Calculated properties

PbGe2Si2 [No. 160], in the SnGe2Si2 lattice
functional: r2SCAN+rVV10
D(E) averaged from about 0.2 eV below to about 0.2 eV above EF: 0.054 states/eV per atom

SrAgBi [I41md]
functional: WC
D(E) averaged from about 0.2 eV below to about 0.2 eV above EF: 0.308 states/eV per atom

AgCuAl [No. 9]
functional: DFT-LDA
D(E) averaged from about 0.2 eV below to about 0.2 eV above EF: 0.287 states/eV per atom

Al4N3P [P3m1], at 3 GPa
functional: DFT-LDA
D(E) averaged from about 0.2 eV below to about 0.2 eV above EF: 0.055 states/eV per atom